Calculated properties

HSE06 ΔSCF on r2SCAN+rVV10 geometries run on monoclinic HfO₂(-111) fluorinated to 18.3 F atoms/nm², surface Hf atom (bonded to 5 F and 2 O, and to Cl of the adsorbate; 1.1 Å below the adsorbate-free surface's top heavy atom) beside intact adsorbed AlCl3, adsorption density 0.76 nm⁻² (remark: its lab check passed, but had no case like this; the surface is metastable, as it has a lower form; a bond of the surface opens; less sure, as electrons probably drifted into a level that the hole pulls down; less sure for a transition metal in a compound) finished: Hf 4f7/2 BE shift from the substrate signal = 2.19 eV
r2SCAN-D4//ωB97X-D3(BJ) (ωB97X-V for some structures) run on reactant complex (RC) for the ligand-exchange reaction RuHF₄ + AlH₃ → RuH₂F₃ + AlH₂F in the gas phase, quartet state (remark: not checked against measurements) finished: enthalpy minus the summed enthalpies of the isolated reactants, all at 298 K = -140.5 kJ/mol
r2SCAN-D4/SMD//B3LYP-D4 run on aqueous-phase reaction of H2O with SiH₂(SiH₃)-SiH₃ (Si cluster model) that breaks the Si-Si bond, in neat water with 4 additional explicit waters, direct route without adduct formation (remark: this method missed its lab check; the change with temperature is unreliable) finished: log10 of the pseudo-first-order Eyring rate constant per bond in s⁻¹ at 80 °C in pure water = -6.2, log10 of the pseudo-first-order Eyring rate constant per bond in s⁻¹ at 160 °C in pure water = -4.2
PBEsol run on adsorbate-free Ru(0001), band of the C-O stretch of CO bonded to W (the higher in wavenumber of 2 such; one mode per cell) at the reacting site after the step W(CO)5* → W(CO)4* + CO* (earlier: W(CO)6 dissociates at its bond to CO), A_cell = 1.0 nm² (remark: not checked against measurements; the product may have lower forms) finished: surface-normal component of the infrared intensity per cell = 620 km/mol
transition-state theory on r2SCAN+rVV10 run on SnO₂ glass, one triplet O2 molecule (remark: not checked against measurements; a learned potential made the glass; the search can miss sites where the gas takes an electron or reacts; uncertain by an order of magnitude or more; a real film may be far more permeable; in some cells the gas is partly an ion, which semilocal DFT favours, or some of the gas's spin passes to the glass, or a lower path may be missing, or what the saddle joins is unconfirmed, or the barrier is only a lower bound for its path, or the top is approximate, as no saddle converged, or one of the path's saddles is unconfirmed, so the barrier may be too low) finished: dilute-gas permeability at 25 °C (log10 of the value in mol/(m s Pa), median of 5 cells) = -78.9, dilute-gas permeability at 200 °C (log10 of the value in mol/(m s Pa), median of 5 cells) = -55.7, dilute-gas permeability at 400 °C (log10 of the value in mol/(m s Pa), median of 5 cells) = -43.9
PBEsol on r2SCAN geometries run on NbSi2 in P6222, Sb migration by the interstitial mechanism (remark: not checked against measurements) finished: migration barrier Em (∥ [001]) = 2.37 eV, migration energy for three-dimensional diffusion = 2.83 eV, transition-state solution energy of Sb, highest saddle, vs. elemental bulk Sb = 6.82 eV
r2SCAN+rVV10 run on vacuum-separated ZrO₂ (001) slab containing 6 cation planes and constructed from the antipolar orthorhombic structure (space group Pbca), 10.1 × 5.3 × 5.1 Å indexing cell, bare, 1 Zr replaced by Ti per 53 Å² cell, dopants in the second cation layer (remark: not checked against measurements; includes a lasting rearrangement of the host) finished: average bond-vector distortion on doping, cation layer 1 counted from the dopant side = 0.37 Å, average bond-vector distortion on doping, cation layer 2 counted from the dopant side = 0.34 Å, average bond-vector distortion on doping, cation layer 3 counted from the dopant side = 0.16 Å, average bond-vector distortion on doping, cation layer 4 counted from the dopant side = 0.03 Å, average bond-vector distortion on doping, cation layer 5 counted from the dopant side = 0.01 Å, average bond-vector distortion on doping, cation layer 6 counted from the dopant side = 0.01 Å
r2SCAN run on amorphous In-Zn oxide (In:Zn = 1:2), O atom (bonded to 1 In and 3 Zn; 2.97 Å from the defect) at an O vacancy holding one H (charge +1; as H on metal; the missing O was bonded to 2 In and 2 Zn; nearest metals Zn at 1.9 Å, In at 2.3 Å, Zn at 2.6 Å, In at 2.7 Å and Zn at 3.1 Å) (remark: such values missed their lab check; a learned potential made the glass; the sign means little, as η is near 1) finished: nuclear quadrupole coupling constant C_Q of ¹⁷O = 2.09 MHz, quadrupole asymmetry parameter η = 0.95
HSE06 run on 4H-silicon carbide in P6₃mc, no. 186, substitutional cadmium impurity at the carbon site, 4H, C(h) site, neutral charge state, 2 unpaired electrons (remark: its small supercell probably lowers the symmetry; from a small supercell, whose images affect the defect strongly) finished: Cd self-force constant along the softest principal axis = 16.8 eV/Å², intermediate principal value of the onsite force-constant tensor Φii of the cadmium atom = 16.8 eV/Å², Cd self-force constant along the stiffest principal axis = 23.0 eV/Å²
r2SCAN run on Mn segregated at the Σ3 (111)[1-10] symmetric tilt grain boundary in fcc Ir, 0.77 nm² per solute atom (remark: not checked against measurements) finished: ΔE_seg,FS from substitutional bulk Ir, minimum-energy site on either fracture surface, negative if bound = -0.31 eV
RPBE//rev-vdW-DF2 run on CH₃O* on Rh(100), lateral cell area: 1.16 nm² (remark: a forced packing, past saturation) finished: mean formation energy per adsorbate at 11.2 per nm², referenced to CH₄(g), H₂O(g) and H₂(g) = 2.52 eV
LC-ωPBE-D3(BJ)/SMD//B3LYP-D4 run on the aqueous cleavage of the Hf-O bond of Hf(OH)3-OHf(OH)3 (a cluster model of HfO2) by F⁻, 3 further explicit waters, etchant at 1 mol/L, a path on which the metal first binds the new group (remark: this method missed its lab check; the change with temperature is unreliable; the metal has fewer neighbors than in many solids, so may react far more easily than its film; the metal may hold too few waters; ωB97M-V's barriers on metals are below measured ones; forms with a further bridge, which can be much lower, were left out) finished: log10 of the Eyring rate constant per bond (s⁻¹) at 80 °C and 1 M etchant = 3.9
LAK on r2SCAN geometries run on amorphous In-Ga-Zn oxide (In:Ga:Zn = 1:4:1), O atom (bonded to 1 In, 1 Ga and 1 Zn; 2.74 Å from the defect) at an O vacancy holding one H (charge +1; as H on metal; the missing O was bonded to 1 In, 1 Ga and 1 Zn; nearest metals Ga at 1.9 Å, In at 2.1 Å, Zn at 2.2 Å, Ga at 3.5 Å and Zn at 3.6 Å) (remark: such values missed their lab check; a learned potential made the glass) finished: nuclear quadrupole coupling constant C_Q of ¹⁷O = 4.48 MHz
harmonic transition-state theory on r2SCAN+rVV10//rev-vdW-DF2 run on HCHO* dissociation to HCO* + H* on F/Mo(110) with 10.7 F atoms/nm², lateral cell area: 1.12 nm² (remark: the same calculation in rev-vdW-DF2 missed its lab check on clean surfaces' barriers; the layer rearranges into a higher form than its reference, and a lower one may exist; the layer has a lower arrangement that the search missed) finished: 200 °C forward rate constant, log10(k/s⁻¹) = 9.5, 300 °C forward rate constant, log10(k/s⁻¹) = 10.2, 400 °C forward rate constant, log10(k/s⁻¹) = 10.7, base-10 logarithm of the per-site reverse rate constant in s⁻¹ at 300 °C and unit coverages = 4.8
r2SCAN run on indium zinc oxide (amorphous, 5 In per 1 Zn), In atom (bonded to 6 O; 4.00 Å from the defect) at interstitial H (charge -1; as H on metal; nearest metals In at 1.8 Å, In at 2.2 Å, In at 2.8 Å, In at 3.0 Å and In at 3.3 Å) (remark: not checked against measurements; a learned potential made the glass; the structure isn't a minimum in HSE06; usually not the lowest form at this charge; without the cell's charged background, about 0.2 eV higher per unit of positive charge; with the core hole its sign may differ) finished: In 1s BE shift (initial state only) vs. mean In BE of the defect-free film = -0.36 eV, In 1s BE shift (initial state only, same atom, defective minus pristine) = -0.36 eV
r2SCAN run on Ga₂O₃ in the amorphous phase, Ga atom (bonded to 4 O; to 5 O without the defect; 3.89 Å from the defect) at an O vacancy holding one H (charge +1; as H on metal; the missing O was bonded to 3 Ga; nearest metals Ga at 1.9 Å, Ga at 2.2 Å, Ga at 2.2 Å, Ga at 3.2 Å and Ga at 3.4 Å) (remark: such values missed their lab check; a learned potential made the glass) finished: ⁷¹Ga C_Q = 10.8 MHz, quadrupole asymmetry parameter η = 0.83
PBEsol run on Gd-doped polar orthorhombic ZrO₂ (Pca2₁) with Gd on 12.5% of cation sites and charge-compensating vacancies on 3.12% of O sites, (001) film, +2% biaxial strain, Zr₂₈Gd₄O₆₂ SQS cell, single domain, axis 1 = long axis, axis 3 ∥ P (fluorite reference) (remark: not checked against measurements; a more distorted form of the stress-free polar phase is lower) finished: stiffness matrix element C44 = 66 GPa, stiffness matrix element C55 = 52 GPa, stiffness matrix element C66 = 79 GPa
r2SCAN run on amorphous mixed oxide of indium, gallium and zinc in the atomic proportions 1:1:2, Ga atom (bonded to 4 O; 2.70 Å from the defect) at interstitial H (charge +1; as a hydroxyl; nearest metals Ga at 2.4 Å, Zn at 2.5 Å, Ga at 2.7 Å, Zn at 2.8 Å and In at 2.9 Å) (remark: such values missed their lab check; a learned potential made the glass) finished: ⁷¹Ga C_Q = 14.3 MHz, quadrupole asymmetry parameter η = 0.28
optB88-vdW//rev-vdW-DF2 run on Si₃H₈* dissociation into SiH₃SiHSiH₃* and H* on the Si-terminated (112) surface of tetragonal WSi₂ with 8.0 preadsorbed Cl atoms per nm², lateral cell area: 1.24 nm² (remark: the same calculation in rev-vdW-DF2 missed its lab check on clean surfaces' barriers; the layer has a lower arrangement that the search missed; the surface itself rearranges; counts from the reactant's rearranged layer; the top may be too high, as its layer is in a higher form than the reactant's; may include a further rebuilding of the surface) finished: transition-state energy referenced to the vapour-phase reactant = 1.01 eV, ΔEa,app (covered − clean), with gas-phase reference states = 1.25 eV
LAK on r2SCAN geometries run on amorphous mixed oxide of indium, gallium and zinc in the atomic proportions 3:2:1, O atom (bonded to 1 In, 1 Ga and 2 Zn; to 1 In, 1 Ga and 1 Zn without the defect; 2.16 Å from the defect) at interstitial H (charge -1; as H on metal; nearest metals In at 1.8 Å, Ga at 2.0 Å, Zn at 2.0 Å, Ga at 2.8 Å and Ga at 3.1 Å) (remark: such values missed their lab check; a learned potential made the glass; usually not the lowest form at this charge) finished: nuclear quadrupole coupling constant C_Q of ¹⁷O = 1.78 MHz
DD-r2SCAN run on α-quartz silica, pair made of a substitutional aluminum impurity at the silicon site and an interstitial lithium atom, global-minimum configuration found for each charge state (remark: the supercell may bias an open shell's anisotropy; not checked against measurements) finished: lowest principal value of the elastic dipole tensor for q = +1, EF = E_VBM (positive = expansive) = -0.8 eV, middle eigenvalue of the elastic dipole tensor, charge state +1, EF at the valence band maximum (positive for lattice expansion) = 3.4 eV, maximum eigenvalue of the elastic dipole tensor Pij for q = +1 and EF = E_VBM (positive = expansive) = 5.4 eV
HISS run on regular O atom near the interface of SiO2 on Si0.5Ge0.5(001) strained to Si, 0.5 Å into the amorphous SiO2 from interface 1, total charge +1, reaction: H in a bond of the channel → H on the interface's O (remark: one path at one site in one model; not checked against measurements) finished: activation energy for the reverse reaction, Ea,r = 1.47 eV
PBEsol on HSE06 geometries run on zircon-type hafnium silicate, substitutional titanium impurity at the hafnium site, q = -1, S = 1/2, near-D2d symmetry finished: total hafnium spin population = 0.01 electrons, total oxygen spin population = 0.08 electrons, total silicon spin population = 0.01 electrons, total titanium spin population = 0.89 electrons
BEEF-vdW on rescaled rev-vdW-DF2 geometries run on upward diffusion of subsurface silicon at the Al/Ru-terminated (110) facet of RuAl, 1.3 Si atoms/nm², from the most stable site 2.15–4.3 Å below the surface to the most stable surface site (remark: not checked against measurements; metastable, as a structure with a displaced host atom lies over 1 eV lower; the saddle leads to a state with a displaced host atom; not the effective barrier, as the route passes a lower minimum that would trap the atom) finished: ETS − EIS without zero-point energy = 0.10 eV
binary-encounter-Bethe (BEB) theory on G0W0 levels//ωB97X-D3(BJ) run on gaseous Hf(OtBu)3, name: tris(tert-butoxo)hafnium (remark: not checked against measurements) finished: Maxwell-averaged electron ionisation rate coefficient ⟨σv⟩ at Te = 2 eV = 2e-15 m³/s, Maxwell-averaged electron ionisation rate coefficient ⟨σv⟩ at Te = 3 eV = 1.1e-14 m³/s, Maxwell-averaged electron ionisation rate coefficient ⟨σv⟩ at Te = 5 eV = 6.5e-14 m³/s, Maxwell-averaged electron ionisation rate coefficient ⟨σv⟩ at Te = 10 eV = 3.2e-13 m³/s
r2SCAN run on gallium zinc oxide (amorphous, 1 Ga per 5 Zn), Ga atom (neighbours O at 1.82, 1.83, 1.87 and 1.90 Å; nearest metal Zn at 2.83 Å; 4.61 Å from the defect) at an O vacancy holding one H (charge 0; as H on metal; the missing O was bonded to 4 Zn; nearest metals Zn at 1.9 Å, Zn at 1.9 Å, Zn at 2.2 Å, Zn at 2.7 Å and Zn at 2.9 Å) (remark: not checked against measurements; a learned potential made the glass; it may ionize in a larger cell; this method's Ga and In couplings were 30 to 70% too small in two measured radicals; the isotropic part lacks core polarization; this form is never the stable one in HSE06) finished: isotropic ⁶⁹Ga hyperfine interaction A_iso = 59.5 MHz, ⁶⁹Ga hyperfine tensor eigenvalue closest to zero = 58.1 MHz, intermediate-magnitude ⁶⁹Ga A-tensor principal component = 58.3 MHz, ⁶⁹Ga hyperfine tensor eigenvalue of greatest magnitude = 62.0 MHz
rev-vdW-DF2 run on single Nb adatom on the Si(111)–CH₃ surface at full termination, one CH₃ per top Si site, unreacted adsorbed state (remark: the same calculation in r2SCAN+rVV10 missed its lab check; an atom lies within the surface; the program warned about an electronic state) finished: single-atom adsorption strength relative to the gas-phase atom (higher = more strongly bound) = 3.27 eV
PBEsol on HSE06 geometries run on HfZrO4 in Pc, La on Hf's site next to a vacancy of O, polar orthorhombic phase, Hf and Zr in alternate (001) planes, charge 0, spin 1/2, on the O site with 2 Hf and 1 Zr at a mean 2.11 Å, about C1 symmetry, nucleus: O with 1 Hf at 2.10 Å, 2 Zr at 2.13 to 2.26 Å and 1 La at 2.49 Å, 5.95 Å from the atom with the most spin finished: isotropic hyperfine parameter a for ¹⁷O = -8.19 MHz, anisotropic ¹⁷O hyperfine coupling constant b (A∥ = a + 2b) = -1.04 MHz, spin density integrated over the atom's Voronoi cell = 0.009 electrons
PBEsol ΔSCF on r2SCAN+rVV10 geometries run on bare zinc-blende ZnS(110), surface Zn atom (bonded to 2 S, and to 2 Cl of the adsorbate; 0.3 Å below the adsorbate-free surface's top heavy atom) beside reacted SiCl4 (split into Cl3Si (on S and Zn) and Cl (on Zn)), adsorption density 0.82 nm⁻² (remark: its lab check passed, but had no case like this; other products may be lower) finished: Zn 2p3/2 BE shift from the substrate signal = 0.44 eV
r2SCAN run on tantalum trialuminide (TaAl₃) in I4/mmm, no. 139, D0₂₂, ideal tension in [100], relaxed transverse and shear stresses finished: lowest phonon frequency at 10% tensile strain (small-supercell wavevectors, translational modes excluded, negative if imaginary) = 2.00 THz, lowest phonon frequency at 12.5% tensile strain (small-supercell wavevectors, translational modes excluded, negative if imaginary) = 1.33 THz
B2GP-PLYP-D3(BJ)//ωB97X-D3(BJ) run on the gas-phase dissociative ionization e⁻ + Ru(CO)3(NCMe) → Ru(CO)2(NCMe)⁺ (rearranged) + CO + 2 e⁻, NCMe: acetonitrile (remark: not checked against measurements) finished: thermochemical threshold at 0 K = 8.52 eV
r2SCAN on HSE06 geometries run on monoclinic zirconium dioxide, substitutional nickel impurity at the zirconium site, charge -2, spin 1, about C1 symmetry, nucleus: Zr with 7 O at 1.97 to 2.33 Å, 3.8 Å from the atom with the most spin (remark: not checked against measurements) finished: ⁹¹Zr nuclear quadrupole coupling constant (NQCC) = -22.0 MHz